DFT results

We ran HSE on AsHf₃N₃ (No. 160) and found that its calculated Eg is 0.25 eV. When PtTi5O12 (F222) is calculated with r²SCAN+U, the elastic shear modulus is 63 GPa and the modulus of elasticity is 170 GPa. When the neutral point defect V_S in S₈ThZr₃ (No. 164) (S-rich growth conditions) is calculated with r²SCAN+D4, the formation energy E_f is 2.96 eV. We ran r²SCAN on AsBaO₃ (No. 14) and found that its calculated minimum vertical gap between the valence and conduction bands is 4.57 eV. We ran r²SCAN on B₆Fe₇Ni₁₆ (No. 216) and found that its compression modulus is 220 GPa. When Hf3ZrC3N (R3m) is calculated with r²SCAN, the ΔEf is -1.33 eV/atom. We ran r²SCAN on the (023) La₂O₁₂W₃ surface (No. 15) and found that its surface energy γ is 0.62 J/m2. When the (112) surface of TiW2Au (P42/mmc) is calculated with r²SCAN, the vacuum work function is 4.29 eV. When Ca6Y2O9 (P-3m1) is calculated with r²SCAN, the ΔEf is -3.37 eV/atom. We ran r²SCAN+rVV10 on Hf3SnS8 (P-3m1) and found that its ρ is 5.55 g cm⁻³, its energy above the convex hull of competing phases is 46 meV atom⁻¹ and its cohesive energy (E_coh) is 5.45 eV/atom. When CuGa (No. 62) is calculated with r²SCAN, the calculated Eg is 0.00 eV. When AgAuSe (No. 12) is calculated with HSE, the calculated Eg is 0.79 eV. We ran r²SCAN on B₂ClSc₂ (No. 194) and found that its calculated Eg is 0.00 eV. We ran r²SCAN on Ti2V4C5 (C2/m) and found that its atomic volume is 10.1 Å3/atom. When AlK₄Se₃ (No. 12) is calculated with r²SCAN+rVV10, the ρ is 2.73 g cm⁻³, the energy above the convex hull of competing phases is 78 meV atom⁻¹ and the cohesive energy (E_coh) is 3.18 eV/atom. When HfZrCN (R3m) is calculated with r²SCAN, the ΔEf is -1.54 eV/atom.